| crystal | symmetry | case | theory | remark | result | lab value |
|---|---|---|---|---|---|---|
| Mn5Si3-type Y5Si3 | - | Cd substituting for Si (CdSi), doped with 16.7% cadmium | r2SCAN meta-GGA | - | electronic density of states near the Fermi level (within about 0.4 eV) 0.697 states/eV per atom | - |
| Mn5Ge | Cmmm | - | optB86b-vdW+SOC | - | electronic density of states near the Fermi level (within about 0.2 eV) 1.126 states/eV per atom; maximum local spin moment 2.423 μB; magnitude of the largest atomic orbital magnetic moment 0.011 μB | - |
| TaMn2Ge | Fm-3m | (110) face, thickness t = 8.3 Å | HSE06 hybrid DFT | - | net magnetic moment μ 1.52 μ_B/atom | - |
| Sr2BiF2 | - | (101) film, about 8 Å thick (on the ordered crystal's own axes), with H for the outermost F | DFT (PBEsol) | - | out-of-plane distance between the outermost atoms 6.232 Å; nearest-neighbour separation between a substitutional atom and the host film 2.391 Å | - |
| LaAu2In2 | I4/mmm | (100) face, thickness t = 6.5 Å | SOGGA | - | electronic density of states near the Fermi level (within about 0.2 eV) 0.673 states/eV per atom | - |
| hexagonal Ta2N | P-31m | Ba substituting for Ta (BaTa), on 1 of 18 sublattice sites | DFT (PBEsol) | - | electronic density of states near the Fermi level (within about 0.4 eV) 0.365 states/eV per atom | - |
| Zr2VTe6 | C2/m | freestanding sheet, 1 monolayer | DFT-LDA | - | vacuum work function 5.28 eV | - |
| Sc2Rh4Cu2B | I4/mmm | C substituting for B (CB), on 1 of 4 sublattice sites | SevenNet-l3i5 (machine-learned potential) | - | substitution energy E_sub 1.36 eV | - |
| La5Pb3Sb | P63/mcm | Sn substituting for Pb (SnPb), doped with 16.7% tin | AM05 | - | electronic density of states near the Fermi level (within about 0.4 eV) 0.910 states/eV per atom | - |
| ZrCu2Zn10 | P-1 | Au substituting for Zn (AuZn) (10-fold site), on 1 of 20 sublattice sites | SOGGA | doubtful: it includes the strain energy of another functional's geometry | substitution energy E_sub -0.17 eV | - |
| Mg12In3Bi | P4/mmm | neutral C interstitial (C_i), pure-element reservoirs, 32-atom supercell | PET-OMAD-S (machine-learned potential) | - | defect formation energy 0.50 eV | - |
| SrCoRh4P2 | Immm | - | DFT (PBEsol) | - | electronic density of states near the Fermi level (within about 0.4 eV) 0.737 states/eV per atom; arithmetic mean of the Voigt and Reuss shear moduli 74.28 GPa; modulus of elasticity (Hill average) 195.6 GPa; frequency of the highest optical mode at Γ in the computed cell 432.3 cm-1; alloy formation enthalpy from the Immm parent compounds SrRh5P2 and SrCo5P2 -5.102 meV per atom; Poisson's ratio (Voigt–Reuss–Hill average) 0.317 | - |
| YbAgIn2 | Cmcm | - | PET-OMat-S (machine-learned potential) | - | arithmetic mean of the Voigt and Reuss shear moduli 24.67 GPa; modulus of elasticity (Hill average) 65.71 GPa; frequency of the highest optical mode at Γ in the computed cell 154.1 cm-1; Poisson's ratio (Voigt–Reuss–Hill average) 0.332; polycrystalline longitudinal sound velocity 3.279 km s⁻¹; shear sound speed (polycrystalline) 1.646 km s⁻¹ | - |
| Ta4Co5 | I4/mmm | (100) surface, 8.0 Å film | HSE06 hybrid DFT | - | vacuum work function 3.75 eV | - |
| Ba2SiSe2S3 | Cm | - | DFT (PBEsol) | doubtful | electron effective mass 0.59 m_e | - |
| RhPd8 | I4/mmm | - | DFT (PBEsol) | - | V/N 14.4 Å³/atom | - |
| HfPd9Sn2 | P4/mmm | As substituting for Sn (AsSn), on 1 of 4 sublattice sites | HSE06 hybrid DFT | - | electronic density of states near the Fermi level (within about 0.4 eV) 0.224 states/eV per atom | - |
| AgZnVO4 | I-4 | (100) surface, 5.1 Å film | HISS | doubtful: it includes the strain energy of another functional's geometry | γ_surf 0.46 J m⁻² | - |
| Ba2LaRuO6 | R-3 | Ti substituting for Ba (TiBa), on 1 of 8 sublattice sites | HLE16 | not the ground state | total magnetization of the cell 10.01 μB; maximum local spin moment 1.926 μB | - |
| SrCaAu2Ga2 | P-3m1 | (11-20) face, thickness t = 6.8 Å | DFT (PBEsol) | - | vacuum work function 3.54 eV | - |
| Au7CuSn8 | P-3m1 | - | r2SCAN meta-GGA | - | unit-cell edge length a 4.335 Å; lattice constant c 22.03 Å | - |
| Sr3Nb2O7 | I4/mmm | Ta substituting for Nb (TaNb), on 1 of 4 sublattice sites | GAM | - | substitution energy E_sub -0.07 eV | - |
| Sc3VRu4 | P4/mmm | (110) face, thickness t = 10.9 Å | HSE06 hybrid DFT | - | computed band-gap energy 0.00 eV | - |
| LuAgSn | P31m | Sb substituting for Sn (SbSn) (next to 3 Ag and 6 Lu), on 1 of 9 sublattice sites | DFT (PBEsol) | - | electronic density of states near the Fermi level (within about 0.4 eV) 0.261 states/eV per atom | - |
| Zr4RuRh3 | Amm2 | - | HSE06 hybrid DFT | doubtful: the cell and its end members may not have kept one structure | alloy formation enthalpy from the Cmcm parent compounds ZrRh and ZrRu -30.09 meV per atom | - |
| FrKCl2 | R-3m | (11-20) face, thickness t = 11.7 Å | DFT (PBEsol) | - | E_vac − E_CBM 1.52 eV | - |
| Sr4Mg3 | I4/mmm | - | vdW-DF3-opt2 | doubtful: it includes the strain energy of another functional's geometry | formation enthalpy -0.03 eV atom⁻¹ | - |
| ThIrSi3 | I4mm | (100) face, thickness t = 6.4 Å | HSE06 hybrid DFT | doubtful: it includes the strain energy of another functional's geometry | γ_surf 1.48 J m⁻² | - |
| Ba2AgZn3Sb4 | C222 | Pb substituting for Sb (PbSb) (site 1 of 3), on 1 of 12 sublattice sites | PBEsol+D3(BJ) | doubtful: it includes the strain energy of another functional's geometry | substitution energy E_sub 0.45 eV | - |
| MgSc5Ir4 | P4/mmm | (101) face, thickness t = 12.3 Å | r2SCAN+SOC | doubtful: it includes the strain energy of another functional's geometry | γ_surf 2.14 J m⁻² | - |
| Rh2O3(II) | - | (010) face, thickness t = 7.7 Å | HSE06 hybrid DFT | - | computed lowest direct band-gap energy E_dir 0.864 eV | bulk Rh2O3 (III, Pbca): band gap = 1.2 eV |
| Cd2OS | Cm | - | WC | - | computed occupied-unoccupied gap 0.000 eV | - |